First-principles data

InGaZnO4 with an amorphous structure, O atom (bonded to 2 In and 1 Zn; 3.74 Å from the defect) at an O vacancy (charge 0; the missing O was bonded to 1 In, 2 Ga and 1 Zn; nearest metals Ga at 1.5 Å, Ga at 1.7 Å, Zn at 2.2 Å, In at 2.4 Å and Ga at 3.5 Å) | r2SCAN meta-GGA (remark: not checked against measurements; a learned potential made the glass; with the core hole its sign may differ) | initial-state O 1s binding energy relative to the average for oxygen in the defect-free film: -0.61 eV | O 1s BE shift (initial state only, same atom, defective minus pristine): 0.03 eV